{"formula": "low-density amorphous structure of InGaZnO₄ at 5.24 grams per cubic centimetre", "case": "O atom (bonded to 1 In, 1 Ga and 2 Zn at 1.92 to 2.11 Å), pristine structure from quench run 4", "xc": "DFT (r2SCAN)", "remark": "such values missed their lab check; a learned potential made the glass", "electric quadrupole coupling constant C_Q of the O-17 nucleus [MHz]": 1.52, "EFG asymmetry parameter η": 0.53}